## gaseous AlCl2(SH), name: dichloro(sulfanyl)aluminium
binary-encounter-Bethe (BEB) theory on G0W0 levels//ωB97X-D3(BJ) results
remark: not checked against measurements
12 eV total electron ionisation (EI) cross-section: 0.206 Å²
15 eV total electron ionisation (EI) cross-section: 1.93 Å²
20 eV total electron ionisation (EI) cross-section: 5.44 Å²
30 eV total electron ionisation (EI) cross-section: 9.85 Å²
50 eV total electron ionisation (EI) cross-section: 13.0 Å²
70 eV total electron ionisation (EI) cross-section: 13.3 Å²

## gaseous V(CF3)Cl3, name: trichloro(trifluoromethyl)vanadium
binary-encounter-Bethe (BEB) theory on G0W0 levels//ωB97X-D3(BJ) results
remark: not checked against measurements
12 eV total electron ionisation (EI) cross-section: 0.0652 Å²
15 eV total electron ionisation (EI) cross-section: 1.45 Å²
20 eV total electron ionisation (EI) cross-section: 5.09 Å²
30 eV total electron ionisation (EI) cross-section: 10.8 Å²
50 eV total electron ionisation (EI) cross-section: 16.0 Å²
70 eV total electron ionisation (EI) cross-section: 17.5 Å²

## gaseous AsO(OH)2, name: dihydroxooxoarsenic
binary-encounter-Bethe (BEB) theory on G0W0 levels//ωB97X-D3(BJ) results
remark: not checked against measurements
12 eV total electron ionisation (EI) cross-section: 0.108 Å²
15 eV total electron ionisation (EI) cross-section: 0.784 Å²
20 eV total electron ionisation (EI) cross-section: 2.49 Å²
30 eV total electron ionisation (EI) cross-section: 5.19 Å²
50 eV total electron ionisation (EI) cross-section: 7.79 Å²
70 eV total electron ionisation (EI) cross-section: 8.61 Å²

## gaseous Mo(tBu)F5, name: (tert-butyl)pentafluoromolybdenum
binary-encounter-Bethe (BEB) theory on G0W0 levels//ωB97X-D3(BJ) results
remark: not checked against measurements
12 eV total electron ionisation (EI) cross-section: 0.131 Å²
15 eV total electron ionisation (EI) cross-section: 0.924 Å²
20 eV total electron ionisation (EI) cross-section: 4.73 Å²
30 eV total electron ionisation (EI) cross-section: 11.4 Å²
50 eV total electron ionisation (EI) cross-section: 18.0 Å²
70 eV total electron ionisation (EI) cross-section: 20.3 Å²

## gaseous GaH(OMe)2, name: hydridodimethoxogallium
binary-encounter-Bethe (BEB) theory on G0W0 levels//ωB97X-D3(BJ) results
remark: not checked against measurements
12 eV total electron ionisation (EI) cross-section: 0.378 Å²
15 eV total electron ionisation (EI) cross-section: 1.44 Å²
20 eV total electron ionisation (EI) cross-section: 4.12 Å²
30 eV total electron ionisation (EI) cross-section: 8.12 Å²
50 eV total electron ionisation (EI) cross-section: 11.8 Å²
70 eV total electron ionisation (EI) cross-section: 12.9 Å²

## gaseous AlH2(OEt), name: ethoxodihydridoaluminium
binary-encounter-Bethe (BEB) theory on G0W0 levels//ωB97X-D3(BJ) results
remark: not checked against measurements
12 eV total electron ionisation (EI) cross-section: 0.235 Å²
15 eV total electron ionisation (EI) cross-section: 1.39 Å²
20 eV total electron ionisation (EI) cross-section: 4.01 Å²
30 eV total electron ionisation (EI) cross-section: 7.73 Å²
50 eV total electron ionisation (EI) cross-section: 10.7 Å²
70 eV total electron ionisation (EI) cross-section: 11.3 Å²

## gaseous SeO2Br2, name: dibromodioxoselenium
binary-encounter-Bethe (BEB) theory on G0W0 levels//ωB97X-D3(BJ) results
remark: not checked against measurements
12 eV total electron ionisation (EI) cross-section: 0.0774 Å²
15 eV total electron ionisation (EI) cross-section: 1.72 Å²
20 eV total electron ionisation (EI) cross-section: 4.82 Å²
30 eV total electron ionisation (EI) cross-section: 9.19 Å²
50 eV total electron ionisation (EI) cross-section: 12.9 Å²
70 eV total electron ionisation (EI) cross-section: 13.8 Å²

## gaseous CoF2(NH2), name: amidodifluorocobalt
binary-encounter-Bethe (BEB) theory on Hartree-Fock orbitals with an ωB97M-V threshold results
remark: not checked against measurements
12 eV total electron ionisation (EI) cross-section: 0.0570 Å²

## gaseous Ga(O2CH)3, name: tris(formato)gallium
binary-encounter-Bethe (BEB) theory on G0W0 levels//ωB97X-D3(BJ) results
remark: not checked against measurements
12 eV total electron ionisation (EI) cross-section: 0.0150 Å²
15 eV total electron ionisation (EI) cross-section: 1.13 Å²
20 eV total electron ionisation (EI) cross-section: 4.00 Å²
30 eV total electron ionisation (EI) cross-section: 9.28 Å²
50 eV total electron ionisation (EI) cross-section: 14.8 Å²
70 eV total electron ionisation (EI) cross-section: 16.8 Å²

## gaseous InF3(PMe3), name: trifluoro(trimethylphosphine)indium
binary-encounter-Bethe (BEB) theory on G0W0 levels//ωB97X-D3(BJ) results
remark: not checked against measurements
12 eV total electron ionisation (EI) cross-section: 0.0890 Å²
15 eV total electron ionisation (EI) cross-section: 1.16 Å²
20 eV total electron ionisation (EI) cross-section: 4.92 Å²
30 eV total electron ionisation (EI) cross-section: 11.2 Å²
50 eV total electron ionisation (EI) cross-section: 17.2 Å²
70 eV total electron ionisation (EI) cross-section: 19.1 Å²

## gaseous CoO(OH), name: hydroxooxocobalt
binary-encounter-Bethe (BEB) theory on G0W0 levels//ωB97X-D3(BJ) results
remark: not checked against measurements
12 eV total electron ionisation (EI) cross-section: 0.106 Å²
15 eV total electron ionisation (EI) cross-section: 0.827 Å²
20 eV total electron ionisation (EI) cross-section: 2.20 Å²
30 eV total electron ionisation (EI) cross-section: 4.18 Å²
50 eV total electron ionisation (EI) cross-section: 6.19 Å²
70 eV total electron ionisation (EI) cross-section: 6.94 Å²

## gaseous SeO(OH)2, name: dihydroxooxoselenium
binary-encounter-Bethe (BEB) theory on G0W0 levels//ωB97X-D3(BJ) results
remark: not checked against measurements
12 eV total electron ionisation (EI) cross-section: 0.0925 Å²
15 eV total electron ionisation (EI) cross-section: 0.764 Å²
20 eV total electron ionisation (EI) cross-section: 2.45 Å²
30 eV total electron ionisation (EI) cross-section: 5.19 Å²
50 eV total electron ionisation (EI) cross-section: 7.87 Å²
70 eV total electron ionisation (EI) cross-section: 8.74 Å²

## gaseous SiH3(SH), name: (sulfanyl)silane
binary-encounter-Bethe (BEB) theory on G0W0 levels//ωB97X-D3(BJ) results
remark: not checked against measurements
12 eV total electron ionisation (EI) cross-section: 0.337 Å²
15 eV total electron ionisation (EI) cross-section: 1.57 Å²
20 eV total electron ionisation (EI) cross-section: 3.89 Å²
30 eV total electron ionisation (EI) cross-section: 6.86 Å²
50 eV total electron ionisation (EI) cross-section: 8.70 Å²
70 eV total electron ionisation (EI) cross-section: 8.75 Å²

## gaseous ZrF4(AsH3), name: (arsine)tetrafluorozirconium
binary-encounter-Bethe (BEB) theory on G0W0 levels//ωB97X-D3(BJ) results
remark: not checked against measurements
12 eV total electron ionisation (EI) cross-section: 0.0456 Å²
15 eV total electron ionisation (EI) cross-section: 0.491 Å²
20 eV total electron ionisation (EI) cross-section: 3.02 Å²
30 eV total electron ionisation (EI) cross-section: 7.08 Å²
50 eV total electron ionisation (EI) cross-section: 11.0 Å²
70 eV total electron ionisation (EI) cross-section: 12.5 Å²

## gaseous YCl2(OMe), name: dichloro(methoxo)yttrium
binary-encounter-Bethe (BEB) theory on G0W0 levels//ωB97X-D3(BJ) results
remark: not checked against measurements
12 eV total electron ionisation (EI) cross-section: 0.394 Å²
15 eV total electron ionisation (EI) cross-section: 2.76 Å²
20 eV total electron ionisation (EI) cross-section: 6.56 Å²
30 eV total electron ionisation (EI) cross-section: 11.5 Å²
50 eV total electron ionisation (EI) cross-section: 15.4 Å²
70 eV total electron ionisation (EI) cross-section: 16.2 Å²

## gaseous SiH2Me2, name: dimethylsilane
binary-encounter-Bethe (BEB) theory on G0W0 levels//ωB97X-D3(BJ) results
remark: not checked against measurements
12 eV total electron ionisation (EI) cross-section: 0.106 Å²
15 eV total electron ionisation (EI) cross-section: 1.23 Å²
20 eV total electron ionisation (EI) cross-section: 3.92 Å²
30 eV total electron ionisation (EI) cross-section: 7.59 Å²
50 eV total electron ionisation (EI) cross-section: 10.2 Å²
70 eV total electron ionisation (EI) cross-section: 10.6 Å²

## gaseous InBr3(py), name: tribromo(pyridine)indium
binary-encounter-Bethe (BEB) theory on G0W0 levels//ωB97X-D3(BJ) results
remark: not checked against measurements
12 eV total electron ionisation (EI) cross-section: 2.03 Å²
15 eV total electron ionisation (EI) cross-section: 6.43 Å²
20 eV total electron ionisation (EI) cross-section: 13.1 Å²
30 eV total electron ionisation (EI) cross-section: 21.9 Å²
50 eV total electron ionisation (EI) cross-section: 28.6 Å²
70 eV total electron ionisation (EI) cross-section: 29.6 Å²

## gaseous YHCl2, name: dichlorohydridoyttrium
binary-encounter-Bethe (BEB) theory on G0W0 levels//ωB97X-D3(BJ) results
remark: not checked against measurements
12 eV total electron ionisation (EI) cross-section: 0.355 Å²
15 eV total electron ionisation (EI) cross-section: 2.54 Å²
20 eV total electron ionisation (EI) cross-section: 5.65 Å²
30 eV total electron ionisation (EI) cross-section: 9.23 Å²
50 eV total electron ionisation (EI) cross-section: 11.8 Å²
70 eV total electron ionisation (EI) cross-section: 12.1 Å²

## gaseous TiF4(OMe2), name: (dimethyl ether)tetrafluorotitanium
binary-encounter-Bethe (BEB) theory on G0W0 levels//ωB97X-D3(BJ) results
remark: not checked against measurements
12 eV total electron ionisation (EI) cross-section: 0.00506 Å²
15 eV total electron ionisation (EI) cross-section: 0.321 Å²
20 eV total electron ionisation (EI) cross-section: 2.89 Å²
30 eV total electron ionisation (EI) cross-section: 7.66 Å²
50 eV total electron ionisation (EI) cross-section: 12.6 Å²
70 eV total electron ionisation (EI) cross-section: 14.5 Å²

## gaseous GaF, name: gallium monofluoride
binary-encounter-Bethe (BEB) theory on G0W0 levels//ωB97X-D3(BJ) results
remark: not checked against measurements
12 eV total electron ionisation (EI) cross-section: 0.163 Å²
15 eV total electron ionisation (EI) cross-section: 0.571 Å²
20 eV total electron ionisation (EI) cross-section: 1.45 Å²
30 eV total electron ionisation (EI) cross-section: 2.65 Å²
50 eV total electron ionisation (EI) cross-section: 3.86 Å²
70 eV total electron ionisation (EI) cross-section: 4.29 Å²

## gaseous WO3, name: tungsten trioxide
binary-encounter-Bethe (BEB) theory on G0W0 levels//ωB97X-D3(BJ) results
remark: not checked against measurements
12 eV total electron ionisation (EI) cross-section: 0.0780 Å²
15 eV total electron ionisation (EI) cross-section: 0.923 Å²
20 eV total electron ionisation (EI) cross-section: 2.99 Å²
30 eV total electron ionisation (EI) cross-section: 5.78 Å²
50 eV total electron ionisation (EI) cross-section: 8.37 Å²
70 eV total electron ionisation (EI) cross-section: 9.24 Å²

## gaseous GeS2, name: germanium disulfide
binary-encounter-Bethe (BEB) theory on G0W0 levels//ωB97X-D3(BJ) results
remark: not checked against measurements
12 eV total electron ionisation (EI) cross-section: 0.811 Å²
15 eV total electron ionisation (EI) cross-section: 2.84 Å²
20 eV total electron ionisation (EI) cross-section: 5.70 Å²
30 eV total electron ionisation (EI) cross-section: 9.08 Å²
50 eV total electron ionisation (EI) cross-section: 11.1 Å²
70 eV total electron ionisation (EI) cross-section: 11.0 Å²

## gaseous B2Br4, name: diboron tetrabromide
binary-encounter-Bethe (BEB) theory on G0W0 levels//ωB97X-D3(BJ) results
remark: not checked against measurements
12 eV total electron ionisation (EI) cross-section: 0.795 Å²
15 eV total electron ionisation (EI) cross-section: 3.99 Å²
20 eV total electron ionisation (EI) cross-section: 9.25 Å²
30 eV total electron ionisation (EI) cross-section: 15.6 Å²
50 eV total electron ionisation (EI) cross-section: 19.9 Å²
70 eV total electron ionisation (EI) cross-section: 20.2 Å²